Calculated properties

- gas-phase reaction CH3Cl → CH3 + Cl: a collision-limit estimate on PBE0-D3(BJ) with Lindemann falloff (remark: not checked against measurements) log10 of an upper bound on the rate constant in s⁻¹ (300 °C, in 100 Pa of N2) -18.8
- gas-phase reaction Al(CH3)ClF → AlClF + CH3: a collision-limit estimate on PBE0-D3(BJ) with Lindemann falloff (remark: not checked against measurements) log10 of an upper bound on the rate constant in s⁻¹ (300 °C, in 100 Pa of N2) -13.6
- gas-phase reaction CH3CH(CH3)NCH2 → CH3CHNCH2 + CH3: a collision-limit estimate on ωB97M-V//PBE0-D3(BJ) with Lindemann falloff (remark: not checked against measurements) log10 of an upper bound on the rate constant in s⁻¹ (300 °C, in 100 Pa of N2) -9.4
- gas-phase reaction Mo(C6H6)(CO)3 → Mo(CO)3 + C6H6: a collision-limit estimate on r2SCAN-D4//PBE0-D3(BJ) with Lindemann falloff (remark: not checked against measurements) log10 of an upper bound on the rate constant in s⁻¹ (300 °C, in 100 Pa of N2) -3.5